Computed values

## an N vacancy near the interface of SiO2 on Si3N4, 4.6 Å into the amorphous Si3N4 from interface 1, at a site bonded to 3 Si
HISS results
remark: one site in one model; the glass itself may hold the carrier; the same calculation in HSE06 missed its lab check
defect level (-1/-2) above E_V of a-Si₃N₄: 4.51 eV